## barium indium oxide Ba6In2O (R-3, no. 148)
r2SCAN results
ρ: 4.93 g/cm^3
formation energy with respect to competing phases: 26 meV per atom
energy of cohesion: 3.11 eV per atom
N(E_F): 0.78 per eV per atom

## MgB2C2 (Pnnm, no. 58)
r2SCAN+rVV10 results
ρ: 2.54 g/cm^3
formation energy with respect to competing phases: -113 meV per atom
energy of cohesion: 6.19 eV per atom

## rhombohedral SnTe
r2SCAN+rVV10 results
ρ: 6.40 g/cm^3
formation energy with respect to competing phases: -40 meV per atom
energy of cohesion: 3.27 eV per atom
experiment: SnTe (Fm-3m): density 6.48 g/cm³, cohesive energy 568 kJ/mol, or 2.94 eV per atom (heats of formation)

## Ga8GeO14 (Pmc21, no. 26)
r2SCAN results
ρ: 4.83 g/cm^3
formation energy with respect to competing phases: 72 meV per atom
energy of cohesion: 4.87 eV per atom

## zinc tantalum oxide ZnTa2O6 (P42/mnm, no. 136)
r2SCAN results
ρ: 8.42 g/cm^3
formation energy with respect to competing phases: 7 meV per atom
energy of cohesion: 6.61 eV per atom

## CoMn2O4 (I41/amd)
r2SCAN results
ρ: 5.18 g/cm^3
formation energy with respect to competing phases: -7 meV per atom
energy of cohesion: 5.06 eV per atom

## YWN2 (Pnma)
r2SCAN results
ρ: 10.43 g/cm^3
energy of cohesion: 6.67 eV per atom
N(E_F): 0.06 per eV per atom

## In2V2O7 (Fd-3m)
r2SCAN results
ρ: 6.19 g/cm^3
formation energy with respect to competing phases: 87 meV per atom
energy of cohesion: 5.29 eV per atom

## intermetallic SrTa2Os2 (I4/mmm, no. 139)
r2SCAN results
ρ: 13.02 g/cm^3
formation energy with respect to competing phases: 171 meV per atom
energy of cohesion: 6.88 eV per atom
N(E_F): 0.78 per eV per atom

## intermetallic Zr4Ga5 (I4/mmm, no. 139)
r2SCAN results
ρ: 6.99 g/cm^3
formation energy with respect to competing phases: 159 meV per atom
energy of cohesion: 4.65 eV per atom
N(E_F): 0.53 per eV per atom

## Cu6Mn9O20 (C2/m)
r2SCAN+U results
ρ: 5.45 g/cm^3
formation energy with respect to competing phases: 22 meV per atom

## MgNi5As2 (I4/mmm)
r2SCAN results
ρ: 7.80 g/cm^3
formation energy with respect to competing phases: 216 meV per atom
energy of cohesion: 3.90 eV per atom
N(E_F): 0.56 per eV per atom

## intermetallic CrAu5 (Cmmm, no. 65)
r2SCAN+rVV10 results
ρ: 16.93 g/cm^3
formation energy with respect to competing phases: 12 meV per atom
energy of cohesion: 3.80 eV per atom
N(E_F): 0.25 per eV per atom

## MoAlB MAB phase
r2SCAN results
ρ: 6.41 g/cm^3
formation energy with respect to competing phases: -44 meV per atom
energy of cohesion: 5.61 eV per atom
N(E_F): 0.22 per eV per atom
experiment: density 6.373 g/cm³

## Lu2GeO5 (C2/c, no. 15)
r2SCAN results
ρ: 7.73 g/cm^3
formation energy with respect to competing phases: 19 meV per atom
energy of cohesion: 6.48 eV per atom

## intermetallic Sr3Zn2 (Cmmm, no. 65)
r2SCAN results
ρ: 3.59 g/cm^3
energy of cohesion: 1.82 eV per atom